Mg2HgZnS4 (I-42m), (114) surface / r²SCAN+rVV10 / surface energy per unit area 0.74 J/m2
Cd3Sr4Tl (I4/mmm) / phonons alone in PBEsol, at 300 K / 300 K mean free path of conduction electrons 6.5 nm
CuPt-ordered AlAs2Ga (R3m) / r²SCAN / formation energy from the elements -0.54 eV atom⁻¹
IrMgO4 (P21/c) / r²SCAN+DMFT at 600 K (remark: with mostly assumed scattering) / paramagnetic DMFT electronic thermal conductivity at 600 K 7.0 W/(m·K)
Nb6O29Sr14 (P1) / r²SCAN+rVV10 / mean refractive index change per unit pressure 4.17 10⁻³ per GPa / maximum stress-optic coefficient 3.10 per TPa / highest AO figure of merit for longitudinal acoustic waves 1.53 10⁻¹⁵ s³/kg / highest value of the Brillouin figure n⁷p²/(ρv) 88.0 10⁻⁹ m² s/kg
OsSc2Zn (Fm-3m), (110) surface plane / r²SCAN+rVV10 / WF 3.91 eV
GdZn (Pm-3m) / phonons alone in PBEsol, with the spins held in order, at 300 K / mean free path of conduction electrons at room temperature limited by lattice vibrations alone 5.3 nm / phonon contribution to the electrical resistivity at room temperature 31.01 micro-ohm cm
ReAlSi (I4mm) / r²SCAN / formation energy from the elements -0.51 eV atom⁻¹
Bi2TeY3 (P-3m1) / r²SCAN+rVV10 / average volume per atom 30.4 Å³ per atom
Ni2PdS4 (Imma) / r²SCAN+rVV10 / formation energy from the elements -0.44 eV atom⁻¹
GeHgSe (P21/m), (10-1) surface plane / r²SCAN+rVV10 / surface energy per unit area 0.38 J/m2
GeLu2O5 (C2/c) / r²SCAN / aa component of the lattice thermal conductivity tensor at room temperature (BTE with r2SCAN force constants) 2.80 W/(m·K) / BTE-calculated b-direction phonon thermal conductivity κph at room temperature in r2SCAN 2.67 W/(m·K) / lattice thermal conductivity κL in the c direction at room temperature from the phonon BTE with the r2SCAN functional 2.36 W/(m·K) / phonon MFP at 50% of cumulative κL at room temperature from the Boltzmann transport equation with r2SCAN 24.0 nm / Tr(κL)/3 of the isotopically pure material at room temperature (BTE, r2SCAN functional) 2.59 W/(m·K) / 4-phonon to total scattering rate ratio for heat-carrying modes (phonon BTE, r2SCAN, 300 K) 10.2 %